First-principles data

## Al diffusion along the Σ7 (21-30)[0001] symmetric tilt grain boundary in hcp Ru
RPBE results
remark: the same calculation in r2SCAN missed its lab check
segregation energy from its most stable site in bulk Ru (negative if bound): -0.72 eV

## Zn diffusion along the coincidence interface of Ru(0001) with O-terminated α-quartz SiO2(0001), matched at 13:4 surface cells, rotated by 13.9°, SiO2 strained by -0.9% and -0.9%
RPBE results
remark: the same calculation in r2SCAN missed its lab check; an idealized interface; metastable, as the host can rebuild around the defect
segregation energy from its most stable site in bulk Ru (negative if bound): -1.13 eV

## N diffusion along the coincidence interface of Ru(0001) with Ta-terminated WC-type TaN(0001), matched at 16:13 surface cells, rotated by 13.9°, TaN strained by 2.2% and 2.2%
DFT (PBEsol) results
remark: the same calculation in r2SCAN missed its lab check; an idealized interface
segregation energy from its most stable site in bulk Ru (negative if bound): -3.03 eV